Computed values

At the RPBE on r²SCAN+rVV10 geometries level, one Ti atom on free-standing monolayer 1H-MoSe2 with two neighbouring empty Se columns (remark: not checked against measurements; leaving the opening costs more) shows a barrier to pass through the sheet from where it lands of 0.98 eV and a barrier to pass through the sheet from its deepest site of 0.87 eV. According to rev-vdW-DF2 on r²SCAN+rVV10 geometries, Rh/1T-PtS₂ monolayer with one upper-face S monovacancy (one Rh atom, no substrate) (remark: not checked against measurements) has a barrier to pass through the sheet from where it lands (from above) of 2.38 eV and a barrier to pass through the sheet from where it lands (from below) of 1.66 eV. According to RPBE on r²SCAN+rVV10 geometries, one Al atom on free-standing monolayer 1H-MoS₂ with one S vacancy in the top face, under 2% biaxial tensile strain (remark: not checked against measurements; assumes that the spin changes freely) has a barrier to pass through the sheet from where it lands (from above) of 3.23 eV and a barrier to pass through the sheet from where it lands (from below) of 2.84 eV. According to rev-vdW-DF2 on r²SCAN+rVV10 geometries, one Fe atom on free-standing monolayer h-BN with a 21.8° tilt boundary of pentagons and heptagons, with B-B bonds (remark: not checked against measurements; assumes that the spin changes freely) has a barrier to pass through the sheet from where it lands (from above) of 1.41 eV and a barrier to pass through the sheet from where it lands (from below) of 1.10 eV. At the RPBE on r²SCAN+rVV10 geometries level, single Nb atom on a freestanding h-BN sheet, one layer thick, with one B atom removed (remark: not checked against measurements; assumes that the spin changes freely; leaving the opening costs more) shows a barrier to pass through the sheet from where it lands of 1.59 eV. According to rev-vdW-DF2 on r²SCAN+rVV10 geometries, one Cd atom on free-standing monolayer h-BN with an isolated B vacancy, rim-substituted by 3 O atoms (remark: not checked against measurements) has a barrier to pass through the sheet from where it lands of 4.74 eV. At the rev-vdW-DF2 on r²SCAN+rVV10 geometries level, Ni/1H-MoSe₂ free-standing monolayer with a four-Se vacancy cluster made of two adjacent empty columns (one Ni atom) (remark: not checked against measurements; leaving the opening costs more) shows a barrier to pass through the sheet from where it lands of 0.33 eV. At the HSE06+rVV10 on r²SCAN+rVV10 geometries level, one Pd atom on suspended single-layer 1H-MoSe₂ with one O substituting for Se on the upper side (remark: not checked against measurements) shows a barrier to pass through the sheet from where it lands (from above) of 3.23 eV and a barrier to pass through the sheet from where it lands (from below) of 3.44 eV. According to rev-vdW-DF2 on r²SCAN+rVV10 geometries, one Ag atom on free-standing monolayer 1H-WSe2 with one Se vacancy in the upper face (remark: not checked against measurements) has a barrier to pass through the sheet from where it lands (from above) of 5.42 eV and a barrier to pass through the sheet from where it lands (from below) of 3.93 eV. At the rev-vdW-DF2 on r²SCAN+rVV10 geometries level, one Re atom on free-standing monolayer 1T-SnS2 with two S vacancies, one in each face and as close as they can be (remark: not checked against measurements; the top is a crossing of two electronic states) shows a barrier to pass through the sheet from where it lands of 1.66 eV. At the HSE06+rVV10 on r²SCAN+rVV10 geometries level, free-standing monolayer 1H-MoS₂ with three empty S columns encircling one ring and one adsorbed Ru atom (remark: not checked against measurements; assumes that the spin changes freely; leaving the opening costs more) shows a barrier to pass through the sheet from where it lands of 1.15 eV. According to RPBE on r²SCAN+rVV10 geometries, a single Cd adatom on suspended graphene with a tetravacancy made by removing one C atom and its three neighbours, each of its 6 edge atoms terminated by one H (remark: not checked against measurements; assumes that the spin changes freely) has a barrier to pass through the sheet from where it lands of 2.73 eV. According to r²SCAN+rVV10, lone Re atom on a substrate-free pristine 1H-WS₂ single layer (remark: not checked against measurements; a trap on the path costs more to leave; assumes that the spin changes freely) has a barrier to pass through the sheet from where it lands of 2.15 eV. According to rev-vdW-DF2 on r²SCAN+rVV10 geometries, one Cd atom on free-standing monolayer 1H-WS2 with two S vacancies, one in each face and as close as they can be (remark: not checked against measurements) has a barrier to pass through the sheet from where it lands of 5.37 eV. According to rev-vdW-DF2 on r²SCAN+rVV10 geometries, lone Mo atom on a substrate-free pristine 1H-MoSe₂ single layer (remark: not checked against measurements; a trap on the path costs more to leave; assumes that the spin changes freely) has a barrier to pass through the sheet from where it lands of 0.19 eV. According to HSE06+rVV10 on r²SCAN+rVV10 geometries, one Ni atom on suspended single-layer 1H-WS₂ with one O substituting for S on the upper side (remark: not checked against measurements) has a barrier to pass through the sheet from where it lands (from above) of 4.06 eV and a barrier to pass through the sheet from where it lands (from below) of 4.57 eV. According to r²SCAN+rVV10 on rev-vdW-DF2 geometries, single Cs atom on suspended single-layer 1H-NbS₂ with one V_S in the top face (remark: not checked against measurements; noisy, as this method makes the sheet falsely magnetic) has a barrier to pass through the sheet from where it lands (from above) of 8.23 eV and a barrier to pass through the sheet from where it lands (from below) of 8.21 eV. According to RPBE on r²SCAN+rVV10 geometries, one Pt atom on free-standing monolayer 1H-MoSe2 with two neighbouring empty Se columns (remark: not checked against measurements; leaving the opening costs more) has a barrier to pass through the sheet from where it lands of 0.28 eV. According to rev-vdW-DF2 on r²SCAN+rVV10 geometries, one In atom on suspended graphene with a H-saturated double vacancy, each of its 4 edge atoms bearing one H (remark: not checked against measurements) has a barrier to pass through the sheet from where it lands of 3.42 eV. According to rev-vdW-DF2 on r²SCAN+rVV10 geometries, single Cu atom on suspended pristine graphene, 2% biaxial tension applied (remark: not checked against measurements) has a barrier to pass through the sheet from where it lands of 8.18 eV. At the r²SCAN+rVV10 level, one Ru atom on free-standing monolayer 1H-WSe2 with O in place of one Se of the upper face (remark: not checked against measurements; a trap on the path costs more to leave; assumes that the spin changes freely) shows a barrier to pass through the sheet from where it lands (from above) of 1.38 eV and a barrier to pass through the sheet from where it lands (from below) of 1.52 eV. At the r²SCAN+rVV10 level, single Pb atom on freestanding pristine monolayer InSe (remark: not checked against measurements) shows a barrier to pass through the sheet from where it lands of 1.68 eV. At the rev-vdW-DF2 on r²SCAN+rVV10 geometries level, single Cd atom on suspended single-layer 1H-WSe₂ with one V_Se in the top face (remark: not checked against measurements) shows a barrier to pass through the sheet from where it lands (from above) of 5.20 eV and a barrier to pass through the sheet from where it lands (from below) of 5.52 eV. According to rev-vdW-DF2 on r²SCAN+rVV10 geometries, one Fe atom on free-standing single-layer 1T-PtSe₂ with one Pt atom removed (remark: not checked against measurements; may not be converged; the atom pulls one of the sheet's from its place; leaving the opening costs more) has a barrier to pass through the sheet from where it lands (from above) of 3.92 eV and a barrier to pass through the sheet from where it lands (from below) of 0.64 eV. At the r²SCAN+rVV10 level, one Mg atom on free-standing pristine monolayer 1T-HfSe2 (remark: not checked against measurements; may not be converged) shows a barrier to pass through the sheet from where it lands of 3.23 eV. At the rev-vdW-DF2 on r²SCAN+rVV10 geometries level, one Mo atom on free-standing pristine monolayer 1H-WSe₂, at 6% biaxial tension (remark: not checked against measurements; may not be converged; a trap on the path costs more to leave; this method shows no barrier at that structure) shows a barrier to pass through the sheet from where it lands of -0.05 eV. At the HSE06+rVV10 on r²SCAN+rVV10 geometries level, a single Mn adatom on suspended graphene with a tetravacancy made by removing one C atom and its three neighbours, each of its 6 edge atoms terminated by one H (remark: not checked against measurements; assumes that the spin changes freely) shows a barrier to pass through the sheet from where it lands of 1.44 eV. According to RPBE on r²SCAN+rVV10 geometries, one Ta atom on free-standing monolayer 1H-MoTe2 with one Te vacancy in the upper face (remark: not checked against measurements; leaving the opening costs more) has a barrier to pass through the sheet from where it lands (from above) of 2.17 eV and a barrier to pass through the sheet from where it lands (from below) of 2.29 eV. At the HSE06+rVV10 on r²SCAN+rVV10 geometries level, a lone Ag atom on free-standing graphene with a single C vacancy, strained by +6% biaxially (remark: not checked against measurements; leaving the opening costs more) shows a barrier to pass through the sheet from where it lands of 1.15 eV. According to rev-vdW-DF2 on r²SCAN+rVV10 geometries, Ru/1T-SnS₂ monolayer with one upper-face S monovacancy (one Ru atom, no substrate) (remark: not checked against measurements; from below, a trap on the path costs more to leave) has a barrier to pass through the sheet from where it lands (from above) of 1.76 eV and a barrier to pass through the sheet from where it lands (from below) of 1.74 eV. At the rev-vdW-DF2 on r²SCAN+rVV10 geometries level, one W atom on suspended single-layer 1H-MoS₂ with one O substituting for S on the upper side (remark: not checked against measurements; the atom pulls one of the sheet's from its place; a trap on the path costs more to leave; assumes that the spin changes freely) shows a barrier to pass through the sheet from where it lands (from above) of 1.48 eV and a barrier to pass through the sheet from where it lands (from below) of 3.62 eV. At the r²SCAN+rVV10 level, one Pb atom on suspended graphene containing a single C vacancy (remark: not checked against measurements) shows a barrier to pass through the sheet from where it lands of 5.90 eV.